Computed values

r²SCAN run on rock-salt LaTe finished: energy released on reaction with solid magnesium = 0.00 eV per Mg atom, first-step mass gain due to Mg uptake = 0.0 %
r2SCAN+rVV10 with HSE06 band edges run on RbSmSe2(11-20) [R-3m]/InSe(0001) [R3m] heterointerface (remark: 4f levels left out) finished: valence-band edge of the film above that of the substrate = 0.411 eV, conduction-band edge of the film above that of the substrate = 1.80 eV
r2SCAN+rVV10 run on MnSb(10-10) [P6_3/mmc]/Ba2CaWO6(112) [I4/m] finished: closest atomic contact across the interface = 2.06 Å, interface dipole Δ = 1.49 eV
r2SCAN with HSE06 band edges run on Hf3Mg on a-ZrO2 (remark: a learned potential made the glass; doubtful) finished: φ_Bp = 4.28 eV
r2SCAN+rVV10 with HSE06 band edges run on NiSi2(111) [Fm-3m]/HfS2(0001) [P-3m1] interface (remark: this method failed a lab check: a barrier's change between two metals on one substrate) finished: φ_Bn = 0.209 eV, φ_Bp = 1.64 eV
r2SCAN+rVV10 run on HfH2(101) [I4/mmm]/Au(111) [Fm-3m], fit 2 finished: interfacial work of separation = 2.31 J/m2, closest atomic contact across the interface = 2.28 Å, contact potential V_c = -1.37 eV
r2SCAN+rVV10 run on MnGa(101) [P4/mmm]/CrO2(101) [P4_2/mnm] finished: interfacial work of separation = 2.34 J/m2, closest atomic contact across the interface = 1.81 Å, contact potential V_c = -1.31 eV
r2SCAN with HSE06 band edges run on SrGe/Si(100) finished: φ_Bn = 0.287 eV, φ_Bp = 0.832 eV
r2SCAN with HSE06 band edges run on Au3Cr on a-HfO2 (remark: a learned potential made the glass; doubtful) finished: φ_Bp = 3.48 eV
r²SCAN run on CoSi2/Si(100), with Ge segregation finished: specific interfacial energy = 1.25 J/m2
r²SCAN run on CoSi2 on BAs(001) finished: specific interfacial energy = 1.62 J/m2
r2SCAN+rVV10 with HSE06 band edges run on Ar(111) [Fm-3m]/Ge(111) [Fd-3m] heterointerface, fit 3 finished: valence-band edge of the film above that of the substrate = -6.38 eV, conduction-band edge of the film above that of the substrate = 3.36 eV
r2SCAN+rVV10 with HSE06 band edges run on Pnma CuSbS2(001) on P4mm PbTiO3(100) finished: valence-band edge of the film above that of the substrate = 0.375 eV, conduction-band edge of the film above that of the substrate = -0.843 eV
r2SCAN+rVV10 run on V(110) [Im-3m]/CuInSe2(101) [I-42d], fit 2 finished: closest atomic contact across the interface = 2.41 Å, interface dipole Δ = 0.0693 eV
r2SCAN+rVV10 run on P-6m2 MoP(10-11) on R3c LiTaO3(11-20) (remark: this method failed a lab check: work of separation) finished: interfacial work of separation = 1.51 J/m2
r²SCAN run on AlCa on a-Al2O3 (remark: a learned potential made the glass) finished: metal work function after separation from the dielectric = 2.70 eV, unrelaxed interfacial separation energy per unit area = 2.18 J/m2